Simulation summary

compound, space group, functional, remark, mixing energy relative to BaIrGe3 and SrIrGe3 in the I4mm structure [meV/atom]
Ir2SrBaGe6, Amm2, TPSS, doubtful: it includes the strain energy of another functional's geometry, 1.083